Simulation summary

At the rev-vdW-DF2 level, HCOO on Cp-precovered Ru(0001) (1.9 Cp/nm²) (slab cell with a surface area of 1.59 nm²) shows a net adsorbate charge (Bader partitioning of the electron density) of -0.65 e, a Δφ on adsorption of -0.09 eV and a wavenumber of the stiffest harmonic adsorbate mode of 2921 1/cm.

According to r2SCAN+rVV10, octafluorocyclobutane adsorbed on bare Co(0001) (1.19 intact molecules per nm²) has a Bader net charge on the adsorbed molecule or its fragments of -0.09 e, a ΔΦ of -0.23 eV and a modulus of the adsorbate's Hirshfeld-projected spin magnetic moment of 0.04 Bohr magnetons.

At the rev-vdW-DF2 level, BH3 adsorbed on F-precovered Ir(111) with 13.6 F atoms per nm² (slab cell with a surface area of 1.03 nm²) shows a net adsorbate charge (Bader partitioning of the electron density) of 0.13 e, a Δφ on adsorption of -0.20 eV and a wavenumber of the stiffest harmonic adsorbate mode of 2465 1/cm.

At the r2SCAN+rVV10 level, PCl3 adsorbed on a bare NiAl(110) slab (1.08 intact molecules per nm²) (remark: at best metastable, as a reacted form is lower in r2SCAN+rVV10) shows a Bader net charge on the adsorbed molecule or its fragments of -0.20 e and a ΔΦ of -0.09 eV.